Calculated properties

Crystal & Space group & System & Theory & Remark & Result \\
\hline
CsFe$_2$Sb$_2$ & I4/mmm & - & HSE & doubtful: the cells may differ in a second way, such as a distortion that only some of them made, so their differences needn't come from the stated change & magnetic moment per atom 1.09 μB per atom \\
Mg2Pb & Fm-3m & Au substituting for Mg, 1 in 16 & r²SCAN & - & length of lattice vector a 6.823 angstrom; average distance from the dopant site to its 4 nearest neighbors 2.863 angstrom; volume change per atom 0.132 % \\
Mg$_2$Ir$_5$GaB$_2$ & P4/mbm & - & r²SCAN & - & length of lattice vector a 9.404 angstrom; unit-cell edge length c 2.923 angstrom \\
wurtzite CdTe & - & neutral tellurium antisite on the cadmium site (Te$_{Cd}$), 36-atom host supercell, Te-rich regime & r²SCAN & - & formation energy 1.51 eV \\
TaMoRu3Pt3 & P-6m2 & Cu substituting for Pt, 1 in 9 & HSE & - & energy of substitution 1.14 eV \\
HfVMo$_{14}$ & Cmmm & neutral vacant molybdenum site (Va$_{Mo}$) (site 2 of 6), cell size N$_{atoms}$ = 32 & mBEEF & - & DOS near E$_F$ (about ±0.4 eV) 0.657 states/eV per atom \\
Ge$_2$N$_2$O & Cmc2$_1$ & substitutional silicon on the germanium site (Si$_{Ge}$), 1 of 16 replaced & HSE & - & calculated largest E$_g$ near the Fermi energy 4.595 eV; calculated occupied-unoccupied gap 4.595 eV \\
MgCuAs & - & slab cut parallel to the (11$\bar{2}$0) plane, ca. 8 Å thick, in the ordered crystal's own setting, outermost Mg sites occupied by Cd & HSEsol+SOC & - & ionization potential 4.95 eV \\